## A15 AuV3, biaxially strained by -1.6% in the (110) plane
HSE06 results
lowest optical phonon at the zone centre (negative if imaginary): 89.52 cm⁻¹

## Y2LuAlO6 in R-3, on the lattice of La2LuAlO6
DD-r2SCANH results
calculated band gap: 6.9 eV

## In6P3As2Sb in Pmm2
HSEsol results
mean electron effective mass: 0.05 electron masses

## AlHPRb in P6_3mc, No. 186
PBEsol on HSE06 bands+SOC results
electron mobility at 300 K (mean over directions): 91.01 cm²/(V s)
electron mobility at 300 K (in the basal plane): 115.7 cm²/(V s)
electron mobility at 300 K (along c): 41.69 cm²/(V s)
hole mobility at 300 K (mean over directions): 15.57 cm²/(V s)
hole mobility at 300 K (in the basal plane): 23.00 cm²/(V s)
hole mobility at 300 K (along c): 0.701 cm²/(V s)

## AsLiSn in P3m1, No. 156
r2SCAN+rVV10 results
remark: doubtful: two programs disagree under rev-vdW-DF2
mean distance to the nearest neighbour: 2.687 Å

## β-beryllium oxide, [110] axis strained uniaxially by -1%
HSE06 results
mean transverse strain: 0.188 %

## Ca2Pd3Sn2 in R3m
PET-OMAD-S (machine-learned potential) results
volume: 21 Å³ per atom

## AsBiSb2Y4 in Cmmm, No. 65, biaxially strained by -2.4% in the (001) plane
r²SCAN results
volume: 28 Å³ per atom